DFT-PBEsol run on CSi7 (space group Pm) finished: enthalpy of formation = 0.16 eV/atom